When Nb3ReS8 in R3m is calculated with LDA (remark: doubtful: it includes the strain energy of another functional's geometry), the E_form is -1.2 eV per atom.

When Sr3Zr3Co2Ni2 in Cm is calculated with PET-OMat-S (machine-learned potential) (remark: without LO-TO splitting), the highest-frequency Γ mode without LO–TO splitting is 236 cm^-1.

We ran PET-OMat-S (machine-learned potential) on Hf2Zr3N5 in C2/m and found that its G_Hill is 131.8 GPa, its E_Hill is 334.6 GPa, its ν_H is 0.270, its longitudinal wave velocity of the polycrystalline aggregate is 6.551 km s⁻¹, its aggregate shear-wave velocity V_S is 3.678 km s⁻¹ and its elastic Debye temperature θ_D is 533.1 K.

When In2PSb in P3m1 (uniaxial strain ∥ [0001]: +1%) is calculated with LDA, the computed band gap E_g is 0.0 eV.